Computed values

r2SCAN meta-GGA predicts that Mg2HgS3 (Cmc21, no. 36) has an electronic permittivity by r2SCAN of 4.78.